DFT results

Y2H6P3F3 [P321], neutral P interstitial, 42-atom cell
functional: GGA-PBE
net spin moment of the cell: 1 μB
largest spin moment on one atom: 0.055 μB

Mg2ZrO4 [Imma], La substituting for Zr, 1 in 4
functional: r²SCAN
net spin moment of the cell: 1 μB
largest spin moment on one atom: 0.345 μB